Calculated properties

hcp-Ru STGB (11-24)[1-100] with Cl solute (one segregated atom for every 0.65 nm² of boundary) was studied in RPBE (remark: only its sign in r2SCAN was checked against measurements), where its Rice-Wang change in the work of separation per solute atom (negative if embrittling) (solute at its most stable site on either fracture surface) equals -4.81 eV.
Within r²SCAN+rVV10, the band of the Si-O stretch of OH bonded to Si (mixed with the bend of OH bonded to Si; motion of the slab's own bonds; 5 modes per cell) at the reacting site before the step O-H* + RuCp2 → O-Ru(C5H5)* + CpH on α-cristobalite SiO2(101) with 4.9 single silanols per nm² (1.6 nm² cell) (remark: such values missed their lab check in r2SCAN+rVV10) is found to have a harmonic wavenumber of the band's lowest mode of 891 cm-1 and a harmonic wavenumber of the band's highest mode of 957 cm-1.
Within r²SCAN, an added oxygen atom in amorphous ZrB2 (cell-averaged, highest barrier point of the easiest cell-spanning diffusion path) (remark: a learned potential made the glass) is found to have a distance from O to the nearest host atom of 1.45 Å and a coordination number of O of 3.7.
Within LAK on r²SCAN geometries, a Ga atom (neighbours O at 1.86, 1.95, 1.97 and 2.09 Å; H at 1.65 Å; nearest metal Ga at 2.95 Å; 1.65 Å from the defect) at an O vacancy holding one H (charge +1; as H on metal; the missing O was bonded to 3 Ga; nearest metals Ga at 1.9 Å, Ga at 2.1 Å, Ga at 2.1 Å, Ga at 3.0 Å and Ga at 3.2 Å) in amorphous Ga2O3 (remark: such values missed their lab check; a learned potential made the glass) is found to have a quadrupole coupling C_Q of ⁷¹Ga of -15.7 MHz and a field-gradient asymmetry η of 0.31.
A Ga atom (neighbours O at 1.88, 1.90, 1.94, 1.95 and 1.96 Å; nearest metal Ga at 2.91 Å; 2.62 Å from the defect) at interstitial H (charge +1; as a hydroxyl; nearest metals Ga at 2.3 Å, Ga at 2.5 Å, Ga at 2.6 Å, Ga at 2.7 Å and Ga at 2.9 Å) in amorphous In-Ga-O with In:Ga = 1:5 was studied in r²SCAN (remark: such values missed their lab check; a learned potential made the glass), where its quadrupole coupling C_Q of ⁷¹Ga equals 20.3 MHz and its field-gradient asymmetry η equals 0.35.
Within optB86b-vdW on r²SCAN geometries, a Sn interstitial defect in niobium(IV) carbide (Fm-3m) (remark: not checked against measurements; it pushes an atom of C off its site) is found to have a solution energy (against bulk Sn) of 11.18 eV.
A B–Li defect pair (B_Al–Li_Al) in wurtzite aluminium nitride (charge 0, spin 1, about C1 symmetry, nucleus: Al with 4 N at 1.87 to 1.91 Å, 4.57 Å from the atom with the most spin) was studied in PBEsol on HSE06 geometries, where its quadrupole coupling eQVzz/h of ²⁷Al equals 4.60 MHz and its net spin on the atom (in its Voronoi cell) equals -0.001 electrons.
Within DD-r²SCAN, a Si–W defect pair (Si_Hf–W_Hf) in m-hafnium dioxide (ground-state configuration in each charge state) (remark: not checked against measurements) is found to have a relaxation volume (charge +1, Fermi level at the valence band top) of -5.2 Å³ and a relaxation volume (charge +1, Fermi level at the conduction band bottom) of -4.0 Å³.
The 10 non-hydroxyl O atoms (those within 4 Å of the defect) at interstitial H (charge -1; as a hydroxyl; nearest metals Zn at 2.5 Å, Zn at 2.6 Å, Zn at 3.0 Å, Ga at 3.0 Å and Zn at 3.2 Å) in amorphous Ga-Zn-O with Ga:Zn = 1:1 was studied in r²SCAN (remark: not checked against measurements; a learned potential made the glass; metals trap two of the electrons; without the cell's charged background, about 0.2 eV higher per unit of positive charge), where its mean initial-state O 1s binding-energy shift (relative to the same atoms without the defect) equals -0.07 eV.
adsorbed Rh(C2H4)2(acac) on rhodium (211) carrying 7.9 NH/nm² (1.78 nm² cell, acac: acetylacetonate) was studied in rev-vdW-DF2, where its net Bader charge on the adsorbate equals -0.07 e, its work function change on adsorption equals 0.04 eV and its highest harmonic wavenumber of the adsorbate equals 3102 cm-1.
Within HSE, Hg incorporated on the Si sublattice in zincblende Si0.5Ge0.5 (an ordered alloy, charge +1, spin 3/2, about Td symmetry, nucleus: Hg with 4 Ge at 2.59 to 2.60 Å, part of the defect and with the most spin) (remark: the ground state is unsure; probably depends on the cell's size; sensitive to the k-mesh) is found to have a net spin on the atom (in its Voronoi cell) of 0.340 electrons, a net s spin on the atom (in its PAW sphere) of -0.014 electrons, a net p spin on the atom (in its PAW sphere) of 0.184 electrons and a net d spin on the atom (in its PAW sphere) of 0.034 electrons.
An H atom (neighbours In at 1.80 Å (which has 4 O), In at 2.30 Å (5 O); nearest O at 2.65 and 2.77 Å) at an O vacancy holding one H (charge 0; as H on metal; the missing O was bonded to 3 In; nearest metals In at 2.0 Å, In at 2.2 Å, In at 2.3 Å, Zn at 3.1 Å and In at 3.1 Å) in amorphous InGaZnO4 was studied in r²SCAN (remark: not checked against measurements; a learned potential made the glass; the structure isn't a minimum in HSE06; it may ionize in a larger cell; this form is never the stable one in HSE06), where its isotropic ¹H hyperfine coupling equals 78.4 MHz, its principal ¹H hyperfine value (smallest in size) equals 75.7 MHz, its principal ¹H hyperfine value (middle in size) equals 76.1 MHz and its principal ¹H hyperfine value (largest in size) equals 83.2 MHz.
Within optB86b-vdW on r²SCAN geometries, interstitial Ga in Mo2C (Pbcn) (remark: not checked against measurements) is found to have a solution energy (against bulk Ga) of 4.44 eV.
free-standing monolayer h-BN with a single B vacancy whose 3 rim atoms are replaced by O (in a periodic sheet of 71 atoms) was studied in r²SCAN+rVV10, where its net spin moment equals 0.00 μB, its radius of the widest straight channel through the sheet (to the nuclei) equals 1.54 Å, its out-of-plane buckling equals 0.01 Å and its largest displacement of an atom as the defect relaxes equals 0.10 Å.
in-plane In diffusion at the Cu(111)/TiN(111) coincidence interface (N-terminated TiN) (near-coincidence 4:3 cell, rotated through 30°, TiN layer under -2.4% and -2.4% in-plane strain) was studied in GGA-PBEsol (remark: the same calculation in r2SCAN missed its lab check; an idealized interface), where its energy of the substitutional In above the most stable state of In there equals 0.00 eV and its energy of the pair of substitutional In and a vacancy on Cu sites above the most stable state of In there equals 0.12 eV.
Within RPBE, Re grain-boundary diffusion in fcc Ir along the Σ5 (310)[001] symmetric tilt boundary (remark: the same calculation in r2SCAN missed its lab check) is found to have an energy of the substitutional Re above the most stable state of Re there of 0.00 eV, an energy of the pair of substitutional Re and a vacancy on Ir sites above the most stable state of Re there of 1.29 eV and an energy of the Re interstitial or interstitialcy above the most stable state of Re there of 1.71 eV.
TiO2:V (anatase, 4 V in place of Ti plus 1 vacant Ti site per 12 f.u.) (most stable of the configurations tested, unstressed, P1 space group, axes in the ideal anatase setting with a ≤ b) was studied in r²SCAN+rVV10 (remark: not checked against measurements), where its lattice constant a equals 3.754 Å, its lattice constant b equals 3.776 Å, its lattice constant c equals 9.296 Å, its volume per formula unit equals 32.94 Å³ and its largest deviation of a cell angle from 90° equals 0.5 degrees.
A Ga atom (bonded to 4 O; 3.23 Å from the defect) at interstitial H (charge -1; as a hydroxyl; nearest metals Zn at 2.5 Å, Zn at 2.5 Å, Zn at 2.5 Å, Zn at 2.8 Å and Ga at 3.2 Å) in amorphous mixed oxide of indium, gallium and zinc in the atomic proportions 1:1:4 was studied in HSE06 on r²SCAN geometries (remark: such values missed their lab check; a learned potential made the glass; it may ionize in a larger cell; metals trap two of the electrons, and in HSE06 such forms are almost never as stable as charge +1), where its quadrupole coupling C_Q of ⁷¹Ga equals 7.1 MHz.
Within PBE0-D3(BJ)//ωB97X-D3(BJ), the formation of CuH(SiH3)(acac) from Cu(acac) and SiH4 via gas-phase oxidative addition (acac: acetylacetonate) (remark: the same calculation in ωB97M-V missed its lab check on transition metals' reaction enthalpies; a species has a lower, rearranged form; a species is a high-lying triplet, not what would really form) is found to have a reaction enthalpy at 298 K of 171.5 kJ/mol.
the third intermediate in the aqueous cleavage of the Zr-O bond of ZrF3-OZr(OH)3 (a cluster model of ZrO2) by H2O2 (keeping its O-O bond) (3 further explicit waters, etchant at 1 mol/L, a path on which the metal first binds the new group; at this point: with the bond whole and a new group other than water on the metal) was studied in ωB97M-V/SMD//B3LYP-D4, where its Zr-O Wiberg bond order (bond to the leaving group) equals 0.35.
A Zn atom (bonded to 4 O; 3.29 Å from the defect) at an O vacancy holding one H (charge +1; as H on metal; the missing O was bonded to 2 Ga and 1 Zn; nearest metals Ga at 1.7 Å, Zn at 2.1 Å, Ga at 2.8 Å, Zn at 2.9 Å and In at 3.4 Å) in amorphous mixed oxide of indium, gallium and zinc in the atomic proportions 2:1:2 was studied in r²SCAN (remark: such values missed their lab check; a learned potential made the glass; includes a lasting rearrangement of the glass), where its quadrupole coupling C_Q of ⁶⁷Zn equals 27.9 MHz and its field-gradient asymmetry η equals 0.77.
Within HSE, near-interface H interstitial in the o-HfO2(100)/a-SiO2 stack (d = 1.0 Å from interface 2 into a-SiO2, bonding: 1 O (q = +1), 1 Hf + 1 Si (q = -1)) (remark: one site in one model; the H stays a proton, with its electrons on the stack's own atoms) is found to have a net spin moment (charge state 0) of 1 μB, a length of the H atom's shortest bond, to O (charge state 0) of 1.003 Å, an intrinsic atomic orbital (IAO) charge of the H atom (charge state 0) of 0.38 e and a largest Hirshfeld spin of one atom, on Hf (charge state 0) of 0.37 μB.
Within r²SCAN+rVV10, the reaction Si-CH3 + HBr → Si-Br + CH4 of one molecule with one Si-CH3 bond in organosilicate glass (SiCOH) with one methyl group to three Si (modelled as Si30C10O55H30) (at one 1.83 Å bond picked as typical, with the attacked Si bonded to 3 O and 1 C, and the leaving C to 3 H and 1 Si at angles of 110°, 111° and 111° to the bond, at the transition state) (remark: the glass is a bond-switching model) is found to have an imaginary wavenumber with the rest of the glass held still of 396 cm-1, a distance from the attacked Si to the leaving C of 2.17 Å, a distance from the attacked Si to the molecule's Br of 3.03 Å, a distance from the molecule's Br to the transferred H of 1.92 Å and a distance from the leaving C to the transferred H of 1.26 Å.
Within r²SCAN, an O atom (bonded to 1 In and 3 Zn; 3.27 Å from the defect) at an O vacancy holding one H (charge -1; as H on metal; the missing O was bonded to 1 In and 3 Zn; nearest metals In at 1.6 Å, Zn at 2.0 Å, Zn at 2.0 Å, Zn at 2.2 Å and Zn at 3.1 Å) in amorphous mixed oxide of indium, gallium and zinc in the atomic proportions 2:1:3 (remark: such values missed their lab check; a learned potential made the glass; it may ionize in a larger cell; metals trap two of the electrons, and in HSE06 such forms are almost never as stable as charge +1) is found to have a quadrupole coupling C_Q of ¹⁷O of 2.96 MHz and a field-gradient asymmetry η of 0.64.